Calculated properties

According to r2SCAN, SmCo3B2 (No. 191) has a shear elastic modulus of 132 GPa, a tensile modulus of 325 GPa, a Poisson ratio (ν) of 0.23, a density ρ of 8.78 g/cm³, a B of 200 GPa and an elastic anisotropy index Aᵁ of 0.07. According to r2SCAN, YAu3Zn9 (No. 12) has an average Bader charge of Y of 1.71 e, an average Bader charge of Au of -0.94 e and an average Bader charge of Zn of 0.12 e.